Calculated properties

cubic GaAs, H in an interstitial position complexed with a C atom occupying an As lattice site (H(i)–C(As)), charge 0, C3v symmetry, local vibrational mode: the highest of 4, mainly a stretch of C-H by DFT (r2SCAN) => fraction of the mode's kinetic energy localized on the defect's H atom 0.93, fraction of the mode's kinetic energy localized on the defect's C atom 0.07, vibration angle of the defect's H atom from a ⟨111⟩ direction 0 degrees
2×1-reconstructed (100) face of silicon with each row consisting of identically oriented OH–Si–Si–H dimers, band of the scissor of CH2 bonded to C and N (mixed with the antisymmetric deformation of CH3 bonded to C; antisymmetric deformation of CH3 bonded to N; 2 modes per cell) at the reacting site after the step O-H* + Hf(NEtMe)4 → O-Hf(NEtMe)3* + HNEtMe, cell area 1.2 nm² by r²SCAN+rVV10 (remark: the product may have lower forms) => weight of the assigned motion in the band 46 %
aqueous acid–base equilibrium [Sb(C6H4O2)(OH)(H2O)] ⇌ H⁺ + [Sb(C6H4O2)(OH)2]⁻, ligand, in any protonation state: catecholate by ωB97M-V/C-PCM//B3LYP-D4 with no outer waters and a literature proton hydration energy (remark: the same calculation in ωB97M-V/SMD missed its lab check) => pKa value at 25 °C 5.6
Si–Si bond oxidation by HO2⁻ in water at a Si(OH)F-Si edge site of the H-capped Si10 cage cluster modeling Si(100), 3 more waters included explicitly, 1 mol dm⁻³ etchant, oxidation proceeds stepwise by PBE0-D3(BJ)/SMD//B3LYP-D4 (remark: this method missed its lab check) => G(reactant complex) − G(separated reactants) at 25 °C -26.1 kJ/mol, free energy ΔG of the reaction intermediate referenced to infinitely separated reactants (adduct, 25 °C) -18.4 kJ/mol, free energy of the second transition state (Si–O bond forming, Si–Si and O–O bonds breaking, hydrogen transfer) with respect to the isolated reactants at 25 °C -11.4 kJ/mol, ΔGPC relative to isolated reactants (T = 25 °C) -518.3 kJ/mol
the coincidence interface of RuAl(110) with Ta-terminated WC-type TaN(0001), matched at 6:10 surface cells, rotated by 24.7°, TaN strained by 1.6% and -0.5% by r²SCAN+rVV10 (remark: not checked against measurements; an idealized interface) => W_sep for cleavage within the RuAl, interfacial RuAl layer left on the interface 4.79 J/m2
Ge3≡Ge• dangling bond near the GeO2/Ge(001) interface, 1.5 Å into the Ge from interface 2, total charge 0, reaction: Ge• + HF → Ge-F + H by DFT (r2SCAN) (remark: one path at one site in one model; the released atom ends up bonded, not free; more than one step, with one saddle converged; not checked against measurements) => ΔETS vs. DB⁰ + HF(g) 1.05 eV
methylated amorphous SiO2 with 2.8 × 10¹⁴ Si-CH3/cm² and 1.4 × 10¹⁴ OH/cm² (SiOCH model), reaction O-H* + Si(nPr)(OMe)3 → O-Si(nPr)(OMe)2* + MeOH (Si(nPr)(OMe)3 = trimethoxy(propyl)silane), 1.45 nm² slab cell, gas phase at 10 Pa by transition-state theory on r²SCAN+rVV10 (remark: this method missed its lab check on sticking probabilities; one patch of a glass that a learned potential made; the saddle covers only part of the step; the slab may have a lower form) => log10 of the site-normalised net rate (s⁻¹) at 150 °C, parallel reactions not considered -7.9, log10 of the site-normalised net rate (s⁻¹) at 250 °C, parallel reactions not considered -7.3, log10 of the site-normalised net rate (s⁻¹) at 350 °C, parallel reactions not considered -6.9, log10 of the site-normalised net rate (s⁻¹) at 450 °C, parallel reactions not considered -6.6
gas-phase ion-pair formation e⁻ + NEt2 → CH3CHNCH2CH3⁺ + H⁻ + e⁻, parent molecule: diethylaminyl radical by CCSD(T)//ωB97X-D3(BJ) (remark: not checked against measurements) => thermochemical threshold Eth(0 K) 9.15 eV